Computed values

crystal & space group & functional & directionally averaged hole effective mass (harmonic mean) [mₑ] \\
\hline
LiTaIrGa & F-43m & DFT (r2SCAN) & 0.317 \\